Computed values

Within r2SCAN with HSE06 band edges, Ta in contact with SiGe (001) is found to have an Ec − EF at the interface of 0.559 eV and an EF − Ev at the interface of 0.475 eV. Ca6Sn2O (space group Fm-3m) was studied in an estimate of the branch point (r2SCAN), where its branch-point energy EBP above the valence-band edge equals 0.10 eV. Within r2SCAN+rVV10 with HSE06 band edges, the rhombohedral RbNdSe2 (10-14)/zircon-type HfSiO4 (101) heterointerface (remark: 4f levels left out) is found to have a VBO (RbNdSe2 relative to HfSiO4) of 2.91 eV and a CBO (RbNdSe2 relative to HfSiO4) of -1.87 eV. Within r2SCAN+rVV10 with HSE06 band edges, the cubic NaCl (100)/orthorhombic SrZrO3 (001) heterointerface, coincidence cell 4 is found to have a VBO (NaCl relative to SrZrO3) of -1.60 eV and a CBO (NaCl relative to SrZrO3) of -0.214 eV.